Simulation summary

orthorhombic TiNbMoCo (space group Imm2)
functional: PET-OMat-S (machine-learned potential)
E_f: -0.06 eV per atom